First-principles data

hafnium zirconium palladium arsenide (HfZr₂Pd₄As₄) (space group #1), neutral Pd vacancy (V_Pd) (site 1 of 4), 33-atom cell, from the pure elements
functional: PBEsol
energy of formation: 1.43 eV

InGa₅N₅As (space group #8), neutral N vacancy (V_N) (site 1 of 5), 36-atom cell, from the pure elements
functional: r2SCAN
energy of formation: 1.93 eV

yttrium scandium nitride (Y₃Sc₅N₈) (space group #10), neutral N vacancy (V_N) (site 4 of 4), 32-atom cell, from the pure elements
functional: r2SCAN+D3(BJ)
energy of formation: 4.00 eV

magnesium cadmium zinc oxide (Mg₃CdZn₃O₇) (space group #160), neutral Mg vacancy (V_Mg) (site 1 of 3), 42-atom cell, from the pure elements
functional: PBEsol
energy of formation: 8.35 eV

La2Ni3AgSi4 (space group P-4m2), neutral Ni vacancy (4-fold site), 30-atom cell, from the pure elements
functional: HSE06
remark: doubtful: it includes the strain energy of another functional's geometry
energy of formation: 1.23 eV

ordered Sn₀.₂₅Ge₀.₆₈₇₅Si₀.₀₆₂₅ (space group #156), neutral Sn vacancy (V_Sn) (site 4 of 4), 48-atom cell, from the pure elements
functional: PBEsol
remark: doubtful: a label or description may not fit the structure that was computed
energy of formation: -0.45 eV

ordered Ga₀.₈₇₅Al₀.₁₂₅As (space group #8), neutral As vacancy (V_As) (site 8 of 8), 48-atom cell, from the pure elements
functional: LDA
remark: doubtful: it includes the strain energy of another functional's geometry
energy of formation: 3.38 eV

ordered Rb₀.₅K₀.₅CdAs (space group #164), neutral Rb vacancy (V_Rb), 24-atom cell, from the pure elements
functional: HSE06
remark: doubtful: it includes the strain energy of another functional's geometry
energy of formation: 2.26 eV

Zr₃PdZn₂ intermetallic (space group #123), neutral Pd vacancy (V_Pd), 24-atom cell, from the pure elements
functional: MACE-MPA-0 (machine-learned potential)
energy of formation: 2.36 eV

zirconium copper sulfide (Zr₂CuS₄) (space group #141), neutral S vacancy (V_S), 28-atom cell, from the pure elements
functional: LDA
remark: doubtful: it includes the strain energy of another functional's geometry
energy of formation: 4.53 eV

Y2In3Al3N8 (space group P-4), neutral Y vacancy (site 2 of 2), 32-atom cell, from the pure elements
functional: HSE06
energy of formation: 9.05 eV

ordered In₀.₈Al₀.₂P₀.₈Sb₀.₂ (space group #8), neutral In vacancy (V_In) (site 1 of 4), 30-atom cell, from the pure elements
functional: SCAN+rVV10
remark: doubtful: it includes the strain energy of another functional's geometry
energy of formation: 4.20 eV

Ti₇MoCN₃ (space group #8), neutral Ti vacancy (V_Ti) (site 6 of 7), 36-atom cell, from the pure elements
functional: r2SCAN
energy of formation: 4.20 eV

YCu3O4 (space group Pm-3n), neutral O vacancy, 32-atom cell, from the pure elements
functional: HSE06
remark: doubtful: it includes the strain energy of another functional's geometry
energy of formation: 1.33 eV

ordered In₀.₅Al₀.₅I₂ (space group #11), neutral I vacancy (V_I) (site 1 of 6), 24-atom cell, from the pure elements
functional: HSE06
remark: doubtful: it includes the strain energy of another functional's geometry
energy of formation: 2.41 eV

PdSe₆Br₂ (space group #2), neutral Se vacancy (V_Se) (site 2 of 3), 27-atom cell, from the pure elements
functional: mBEEF
remark: doubtful: it includes the strain energy of another functional's geometry
energy of formation: 0.89 eV